Calculated properties

LC-ωPBE-D3(BJ)/SMD//B3LYP-D4 gives the aqueous cleavage of the P-O bond of PH(O)(OCH2CH3)-OCH2CH3 by OH⁻ (3 further explicit waters, etchant at 1 mol/L, associative path) (remark: this method missed its lab check) a Gibbs energy of the reactant complex relative to the separated reactants (25 °C) of 35.7 kJ/mol, a Gibbs energy of the first transition state relative to the separated reactants (P-O forms, 25 °C) of 73.6 kJ/mol, a Gibbs energy of the intermediate relative to the separated reactants (adduct, 25 °C) of 50.2 kJ/mol, a Gibbs energy of the second transition state relative to the separated reactants (P-O breaks and 2 H transfers, 25 °C) of 60.0 kJ/mol and a Gibbs energy of the product complex relative to the separated reactants (25 °C) of -61.1 kJ/mol.
r²SCAN-D4/SMD//B3LYP-D4 predicts that water attack on cluster-modeled SiCN (Si(OH)3-N(CH3)2) with Si-N bond rupture in aqueous solution (associative mechanism, in pure water, 3 extra water molecules treated explicitly) (remark: this method missed its lab check) has a Gibbs energy of the reactant complex relative to the separated reactants (25 °C) of -12.1 kJ/mol, a Gibbs energy of the first transition state relative to the separated reactants (Si-O forms and 2 H transfers, 25 °C) of 34.4 kJ/mol, a Gibbs energy of the intermediate relative to the separated reactants (adduct, 25 °C) of -20.9 kJ/mol, a Gibbs energy of the second transition state relative to the separated reactants (Si-N breaks and H transfer, 25 °C) of -7.4 kJ/mol and a Gibbs energy of the product complex relative to the separated reactants (25 °C) of -66.2 kJ/mol.